r²SCAN run on elemental silicon in Fd-3m, #227, calcium interstitial at the extrinsic Frank partial, Burgers vector 1/3⟨111⟩, line along ⟨110⟩, fault plane (111), core structure: 5/7 ring, with every atom fourfold, one defect per 15.4 Å of line finished: distance from Ca to its nearest atom (in the bulk, charge +2) = 2.58 Å, Löwdin charge of Ca (in the bulk, charge +2) = 1.78 e